DFT results

With DD-PBE0 on HSE06 geometries, we obtain for a vacancy of O next to a vacancy of Zn in wurtzite ZnO (P63mc) (charge +2, spin 1, about Cs symmetry, nucleus: Zn with 4 O at 1.94 to 2.01 Å, 2.01 Å from the atom with the most spin, mean of 2 alike, the lower in isotropic coupling's size of 2 such) a zinc-67 nuclear quadrupole coupling constant (NQCC) of 17.1 MHz and a net spin within the atom's Voronoi cell of 0.006 electrons.

With DD-PBE0 on HSE06 geometries, we obtain for Cr_Ga in InGaZnO4 (No. 10) (Ga and Zn ordered in rows, charge +2, spin 1/2, about Cs symmetry, nucleus: Zn with 4 O at 1.95 to 2.02 Å, 3.31 Å from the atom with the most spin, mean of 2 alike) a zinc-67 nuclear quadrupole coupling constant (NQCC) of -7.89 MHz and a net spin within the atom's Voronoi cell of 0.002 electrons.